| formula | system | method | remark | result |
|---|---|---|---|---|
| clean W(110) | reaction [C2H3O2]* + HfCl4 → Cl* + [C2H3O2]HfCl3* at a full inhibitor layer of acetic acid (bound by AcOH → C2H3O2* + ½ H2; 7.4 per nm²), in-plane cell area 1.48 nm² | r2SCAN+rVV10 | an unconfirmed saddle | Hf–O distance between the reacting atoms in the transition state 3.23 Å; Hf–Cl distance between the reacting atoms in the transition state 2.59 Å; Cl–W distance between the reacting atoms in the transition state 3.84 Å |
| clean Cu(111) | reaction [C5H9O2]* + HfCl4 → Cl* + [C5H9O2]HfCl3* at a full inhibitor layer of pivalic acid (bound by tBuCOOH → C5H9O2* + ½ H2; 3.4 per nm²), in-plane cell area 1.48 nm² | r2SCAN+rVV10 | - | Hf–O distance between the reacting atoms in the transition state 1.96 Å; Hf–Cl distance between the reacting atoms in the transition state 3.30 Å; Cl–Cu distance between the reacting atoms in the transition state 2.44 Å |
| amorphous SiO2 surface with an OH density of 4.1 nm⁻² | reaction [C2H3O2]* + HfCp(NMe2)3 → NMe2* + [C2H3O2]Hf(C5H5)(NMe2)2 (HfCp(NMe2)3 = (cyclopentadienyl)tris(dimethylamido)hafnium) at a full inhibitor layer of acetic acid (bound by AcOH + OH* → C2H3O2* + H2O; 3.4 per nm²), less one molecule per cell,, in-plane cell area 1.45 nm² | r2SCAN+rVV10 | an unconfirmed saddle; one patch of a glass that a learned potential made; the slab has a lower form | Hf–O distance between the reacting atoms in the transition state 3.92 Å; N–Si distance between the reacting atoms in the transition state 2.61 Å; Hf–N distance between the reacting atoms in the transition state 2.17 Å; O–Si distance between the reacting atoms in the transition state 1.67 Å |
| clean Ru(0001) | reaction [CHO2]* + HfCp(NMe2)3 → NMe2* + [CHO2]Hf(C5H5)(NMe2)2* (HfCp(NMe2)3 = (cyclopentadienyl)tris(dimethylamido)hafnium) at a full inhibitor layer of HCOOH (bound by HCOOH → CHO2* + ½ H2; 7.6 per nm²), less one molecule per cell,, in-plane cell area 1.57 nm² | r2SCAN+rVV10 | - | Hf–O distance between the reacting atoms in the transition state 2.21 Å; Hf–N distance between the reacting atoms in the transition state 2.74 Å; N–Ru distance between the reacting atoms in the transition state 2.86 Å |